Computed values

isolated neutral Rb–Re atom pair, b = 0 trajectory on the lowest electronic state found, as a function of relative translational energy
functional: scalar-relativistic ωB97M-V
remark: not checked against measurements
distance of closest approach (at 300 eV): 0.942 Å
distance of closest approach (at 1000 eV): 0.694 Å
distance of closest approach (at 3000 eV): 0.512 Å

unsupported ultrathin film of rutile-phase TiO2 (P42/mnm) consisting of 8 cation planes parallel to (110), bare surfaces
functional: one-shot HSE06 on r2SCAN+rVV10 orbitals and geometries
remark: not checked against measurements; these methods wrongly put other TiO2 phases below rutile
energy relative to the bulk rutile (P42/mnm) phase: 75.7 meV per cation

amorphous phase of In-Ga-Zn-O with 1:2:1 cation stoichiometry, O atom (bonded to 2 Ga and 1 Zn; 2.92 Å from the defect) at an O vacancy holding two H (charge +2; as one H on metal and a hydroxyl; the missing O was bonded to 1 Ga and 3 Zn; nearest metals Zn at 1.8 Å, Zn at 1.9 Å, Zn at 2.1 Å, Ga at 2.4 Å and In at 3.4 Å)
functional: r2SCAN meta-GGA
remark: such values missed their lab check; a learned potential made the glass
quadrupole coupling C_Q of ¹⁷O: 4.95 MHz
field-gradient asymmetry η: 0.18

reaction [Hf(OH)6]²⁻ + C4H6O6 ⇌ [Hf(C4H3O6)(OH)3(H2O)]²⁻ + 2 H2O in aqueous solution, ligand, in any protonation state: L-tartrate
functional: ωB97M-V/SMD//B3LYP-D4 with no outer waters
remark: not checked against measurements, and ωB97M-V/SMD's mean absolute error on binding constants is 8.1 log units
log10 of the equilibrium constant at 25 °C: 22.8
standard Gibbs energy of reaction at 25 °C: -130.2 kJ/mol

amorphous In-Ga-O with In:Ga = 2:1, O atom (neighbours Ga at 1.89 Å (which has 4 O), Ga at 2.02 Å (5 O), In at 2.19 Å (7 O), In at 2.23 Å (6 O)), melt-quench model no. 2, without defects
functional: r2SCAN ΔSCF
remark: not checked against measurements; a learned potential made the glass
core-level O 1s binding-energy shift (relative to its element's mean in the defect-free film): 0.74 eV

bare (0001) face of ruthenium, reaction Hf(MeCp)2Me(OMe) → C14H19HfO* + H* (by C-H scission; Hf(MeCp)2Me(OMe) = methoxo(methyl)bis(methylcyclopentadienyl)hafnium) at a full inhibitor layer of aniline (bound by aniline → C6H6N* + ½ H2; 1.9 per nm²), less one molecule per cell,, slab cell with a surface area of 1.57 nm²
functional: optB88-vdW//r2SCAN+rVV10
remark: not checked against measurements; other bonds change too
reaction energy (from the separated reactants to the adsorbed products): -1.94 eV

cubic tungsten (Im-3m), aluminum on the tungsten site at a pure edge dislocation with Burgers vector along ⟨100⟩, dislocation with b = ⟨100⟩ lying along ⟨011⟩ in the (011) slip plane, defect–image distance 8.9 Å along the line
functional: DFT (PBEsol)
distance from Al to its nearest atom (in the bulk): 2.75 Å
Löwdin charge of Al (in the bulk): -0.58 e

elementary step Mo(acac)2* + O* → Mo(CH3C(O)CC(CH3)O)(acac)* + OH* over Mo(110), acac: acetylacetonate
functional: r2SCAN+rVV10//rev-vdW-DF2
remark: this method puts whole depositions too far uphill
reaction energy (each species adsorbed separately): 0.57 eV

ZnEt2 adsorbed on bare Ge(100), with buckled dimers (p(2×2)), coverage 0.78 per nm², reacted: split into ZnC2H5 (on Ge) and C2H5 (on Ge), 1 Zn-C bond opened
functional: ωB97M-V//r2SCAN+rVV10
remark: the same calculation in r2SCAN+rVV10 missed its lab check; other products may be lower
reactive adsorption energy from the gas (negative if exothermic): -2.50 eV

an O vacancy near the interface of Al2O3 on 4H-SiC(0001), 5.4 Å into the amorphous Al2O3 from interface 1, the Si face, (0001), of 4H-SiC against Al2O3, at a site bonded to 3 Al
functional: HISS
remark: one site in one model; a metastable level in HSE06; the same calculation in HSE06 missed its lab check
transition level above valence band of 4H-SiC (+1/0): 0.27 eV

bare (0001) face of cobalt, reaction Hf(NO3)4 → HfN4O12* (with its ring open), slab cell with a surface area of 0.84 nm²
functional: r2SCAN+rVV10
Bader charge of the reacting O atom at the transition state: -0.88 e
Bader charge of the reacting N atom at the transition state: 0.35 e

β-Si3N4(0001) with 6.0 OH/nm² and 6.0 NH/nm², reaction O-H* + SiMe2(NMe2)2 → O-SiMe2(NMe2)* + HNMe2 (SiMe2(NMe2)2 = bis(dimethylamino)dimethylsilane), slab cell with a surface area of 1.50 nm²
functional: r2SCAN+rVV10
remark: the slab has a lower form
Bader charge of the reacting O atom at the transition state: -1.68 e
Bader charge of the reacting H atom at the transition state: 0.38 e
Bader charge of the reacting Si atom at the transition state: 3.06 e
Bader charge of the reacting N atom at the transition state: -1.13 e